formula  symmetry  case  theory  remark  substitutional energy [eV]
Bi2Sb2STe5  No. 8  substitutional arsenic on the tellurium site (site 5 of 5), 1 in every 15 substituted  rev-vdW-DF2  doubtful  0.7
Sr2SnF8  No. 12  substitutional antimony on the tin site, 1 in every 4 substituted  r2SCAN  doubtful: two programs disagree under PBEsol  2.5
Cd4HgSeTe4  Cm  V substituting for Cd (site 4 of 4), 1 in 12  PBEsol  -  1.5
Ag2HgSnS2Te2  No. 42  substitutional gold on the silver site, 1 in every 8 substituted  PBEsol  -  0.3
Ca2NbNi3As4  No. 21  substitutional phosphorus on the arsenic site (site 3 of 3), 1 in every 12 substituted  HSE06  -  -0.3
Ge3AsP2  No. 12  substitutional aluminum on the germanium site (next to 1 Ge and 3 P), 1 in every 18 substituted  HSE06+D3(BJ)  doubtful: it includes the strain energy of another functional's geometry  -0.4
CaNiGa6  No. 123  substitutional aluminum on the gallium site (9-fold site), 1 in every 24 substituted  HSE06  -  -0.1
WPt12Al3  No. 123  substitutional nickel on the aluminum site (site 1 of 2), 1 in every 6 substituted  SevenNet-0 (machine-learned potential)  -  2.6
Ag4CuIn  No. 123  substitutional palladium on the silver site (13-fold site), 1 in every 16 substituted  SevenNet-l3i5 (machine-learned potential)  -  -0.4
In3Ga4AlSb8  Pm  Ge substituting for Sb (site 1 of 8), 1 in 16  PET-MAD-S 1.6 (machine-learned potential)  -  0.6
CaO  -  substitutional bismuth on the calcium site, 1 in every 16 substituted  HSE06  doubtful: it includes the strain energy of another functional's geometry  7.2
Ca5GaGe2  No. 140  substitutional tin on the gallium site, 1 in every 4 substituted  PET-MAD-S 1.6 (machine-learned potential)  -  -1.4
LuCo2Ge2  No. 139  substitutional indium on the germanium site, 1 in every 10 substituted  SevenNet-l3i5 (machine-learned potential)  -  1.7
Ba2AgIn3Sn4  No. 21  substitutional aluminum on the tin site (site 1 of 3), 1 in every 12 substituted  optB88-vdW  doubtful: it includes the strain energy of another functional's geometry  -0.1
MgPb2Se3  No. 164  substitutional chlorine on the selenium site (site 3 of 4), 1 in every 18 substituted  r2SCAN+rVV10  -  -0.3
AuCr4GaS8  No. 216  substitutional zinc on the gold site, 1 in every 4 substituted  HSE06  not the ground state; doubtful: it includes the strain energy of another functional's geometry  -1.3
Y3Sc2InN6  No. 12  substitutional zirconium on the yttrium site (site 1 of 2), 1 in every 9 substituted  PBEsol  -  -0.7
Cd4HgSTe4  No. 160  substitutional bromine on the sulfur site, 1 in every 4 substituted  HSE06  -  0.3
Mo4S2Se3Te3  No. 1  substitutional bismuth on the tellurium site (site 2 of 3), 1 in every 6 substituted  rVV10  doubtful: it relaxed to a cell whose proportions differ from the given one's by over 8%  1.2
A15 Nb3Pt  -  substitutional zinc on the platinum site, 1 in every 8 substituted  vdW-DF2  doubtful: it includes the strain energy of another functional's geometry  1.2
L12 PtNi3  Pm-3m  Re substituting for Pt, 1 in 8  PBEsol  -  0.3
Ni2In3  No. 164  substitutional platinum on the nickel site, 1 in every 12 substituted  MACE-MPA-0 (machine-learned potential)  -  -0.7
Ca2Rh3Ni  R-3m  Co substituting for Ni, 1 in 4  BEEF-vdW  doubtful: it includes the strain energy of another functional's geometry  0.5
double perovskite Sr2CoNbO6  No. 225  substitutional tin on the cobalt site, 1 in every 4 substituted  GAM  doubtful: the cells may be in different spin or electronic states, so their differences needn't come from the stated change  -5.2